DFT results

We ran PBEsol on 2H-silicon carbide (at 10 GPa) and found that its change in volume is -4.058 %.

When gamma-titanium aluminide (space group P4/mmm, no. 123) (at 10 GPa) is calculated with PBEsol, the change in volume is -6.956 %.

We ran PBEsol on dicalcium nitride (Ca2N) (space group R-3m, no. 166) (at 3 GPa) and found that its change in volume is -7.252 %.

We ran PBEsol on hcp cadmium (at 3 GPa) and found that its change in volume is -4.200 %.

When NbSiAs (space group P4/nmm, no. 129) (at 6 GPa) is calculated with PBEsol, the change in volume is -3.299 %.

When β-zirconium nitride chloride (at 6 GPa) is calculated with PBE+D3(BJ), the change in volume is -8.262 %.

We ran PBEsol on lanthanum yttrium oxide (LaYO3) (space group P3m1, no. 156) (at 1.5 GPa) and found that its change in volume is -1.134 %.

We ran PBEsol on NaTlO2 (space group R-3m) (at 1.5 GPa) and found that its change in volume is -1.736 %.